| Compound | Space group | Theory | Remark | Formation enthalpy [eV atom⁻¹] |
|---|---|---|---|---|
| WPt$_{5}$Pd$_{2}$ | Fmmm | r²SCAN-L | doubtful: it includes the strain energy of another functional's geometry | -0.1 |